- CoNbTi<sub>2</sub> in P4/mmm, (110) surface plane, 8.5 Å film: DFT (LDA) (remark: doubtful: it includes the strain energy of another functional's geometry) surface energy 2.3 J/m2
- GaIrY in Pnma, (001) surface plane, 3.8 Å film: HSE03 (remark: doubtful: it includes the strain energy of another functional's geometry) surface energy 1.3 J/m2
- LaS<sub>3</sub>Y in P2<sub>1</sub>/m, (100) surface plane, 15.6 Å film: r2SCAN+SOC (remark: doubtful: it includes the strain energy of another functional's geometry) surface energy 0.6 J/m2
- O<sub>5</sub>Sc<sub>2</sub>Sr<sub>2</sub> in C2/m, (010) surface plane, 6.2 Å film: DFT (PBEsol) surface energy 1.0 J/m2
- Al<sub>3</sub>PdTa<sub>2</sub> in P6<sub>3</sub>/mmc, (10-10) surface plane, 8.9 Å film: PET-OMAD-S (machine-learned potential) surface energy 2.2 J/m2
- Al<sub>2</sub>SSe<sub>2</sub> in Imm2, (110) surface plane, 10.8 Å film: rMS-RPBEl (remark: doubtful: it includes the strain energy of another functional's geometry) surface energy 0.3 J/m2
- Ni5Cu4 in I4/mmm, (001) surface, 7.0 Å film: hybrid DFT (HSE06) (remark: doubtful: it includes the strain energy of another functional's geometry) surface energy 1.0 J/m2
- Cd2SnSiAs4 in I-4, (100) surface, 14.9 Å film: mBEEF (remark: doubtful: it includes the strain energy of another functional's geometry) surface energy 0.7 J/m2
- CaGePd<sub>2</sub>Si in I4mm, (100) surface plane, 4.2 Å film: DFT (PBEsol) surface energy 1.2 J/m2
- Pt<sub>4</sub>Si in P4/nmm, (100) surface plane, 3.9 Å film: SevenNet-0 (machine-learned potential) surface energy 1.5 J/m2
- Ac<sub>4</sub>Cl<sub>5</sub>Co in Immm, (100) surface plane, 8.0 Å film: SevenNet-l3i5 (machine-learned potential) surface energy 0.3 J/m2
- Ge<sub>2</sub>TiZr<sub>2</sub> in P4/mbm, (100) surface plane, 10.4 Å film: DFT (PBEsol) surface energy 2.4 J/m2
- Ni<sub>5</sub>PPt<sub>6</sub> in Immm, (001) surface plane, 11.5 Å film: hybrid DFT (HSE06) (remark: doubtful: it includes the strain energy of another functional's geometry) surface energy 1.9 J/m2
- B<sub>3</sub>InN<sub>4</sub> in P3m1, (11-20) surface plane, 6.9 Å film: WC (remark: doubtful: it includes the strain energy of another functional's geometry) surface energy -0.5 J/m2
- Mo2Sb3 in C2/m, (100) surface, 17.8 Å film: DFT (PBEsol) surface energy 0.7 J/m2
- In<sub>2</sub>IrSr in Cmcm, (001) surface plane, 8.0 Å film: DFT (r2SCAN) surface energy 0.9 J/m2